First-principles data

Crystal; Symmetry; Theory; Result
LuVO3 perovskite; -; HSE06, on the structure from r2SCAN+U; electronic permittivity 4.70
CuAsTeSe; P21/c, #14; r²SCAN; magnetic moment 0.00 μB per atom